Computed values

PBEsol ΔSCF on r2SCAN+rVV10 geometries gives a Sn atom (bonded to 4 Cl, and to O of the surface) of intact adsorbed SnCl4 on α-cristobalite SiO2(101) with OSiMe3 and OH coverages of 2.4 and 2.4 nm⁻² (coverage 0.61 per nm²) (remark: not checked against measurements; one of several forms of this termination; less sure, as electrons probably drifted into a level that the hole pulls down) a core-level Sn 3d5/2 binding-energy shift (relative to Sn bonded to 4 Cl in gaseous SnCl4) of -1.83 eV.